According to r2SCAN+U, Mg₁₄NiAlO₁₆ (Pmmm, orthorhombic) has a net magnetic moment of 0.00 μB/atom.
At the DFT-r2SCAN level, VW₂Cr₃ (P4/mmm, tetragonal) shows a net magnetic moment of 0.13 μB/atom.
At the r2SCAN+U+rVV10 level, RbKFe2Br8 (P-1) shows a net magnetic moment of 0.00 μB/atom.
According to r2SCAN+rVV10, IrBrCl₃ (Cc, monoclinic) has a net magnetic moment of 0.00 μB/atom.
According to DFT-r2SCAN, Y₂Co₅Ga₄ (Fmmm, orthorhombic) has a net magnetic moment of 0.44 μB/atom.
At the r2SCAN+rVV10 level, YScSb (I4/mmm, tetragonal) shows a net magnetic moment of 0.46 μB/atom.
According to DFT-r2SCAN, Ti₃NiZn₂ (P4/mmm, tetragonal) has a net magnetic moment of 0.24 μB/atom.
According to DFT-r2SCAN, Zr₃Fe₄Ge₂Si₂ (Immm, orthorhombic) has a net magnetic moment of 0.00 μB/atom.
At the DFT-r2SCAN level, Ca2AlRhO6 (C2/m) shows a net magnetic moment of 0.20 μB/atom.
According to DFT-r2SCAN, PdPt₃ (Cmmm, orthorhombic) has a net magnetic moment of 0.18 μB/atom.
According to DFT-r2SCAN, Fe₄BiSb₁₂ (Im3̄, cubic) has a net magnetic moment of 0.00 μB/atom.
At the r2SCAN+rVV10 level, C₁₃H₁₃CuN₃O₃ (P2₁, monoclinic) shows a net magnetic moment of 0.03 μB/atom.